Calculations on Co3Tl2O8 (space group C2/m, #12) with r2SCAN yield a mean distance from Tl to its 6 nearest neighbours of 2.284 Å.

With r2SCAN, we obtain for Zr at the Gd position (ZrGd) in GdH2O2Cl (space group P2_1/m, #11) (1/4 substitution) a net spin moment of the cell of 22 μB and a largest spin moment on one atom of 6.770 μB.